| crystal | space group | theory | result |
|---|---|---|---|
| Zr3Ti2Zn | P4/mmm | DFT-PBEsol | density of states within about 0.2 eV of the Fermi level 1.326 states/eV per atom; shear modulus (Hill average) 32.10 GPa; Young's modulus (Hill average) 87.28 GPa; elastic constant C11 144.1 GPa; elastic constant C12 64.11 GPa; elastic constant C13 98.80 GPa |
| CaSe2 | I4/mcm, tetragonal | DFT-HSE06 | volume 25 Å³ per atom |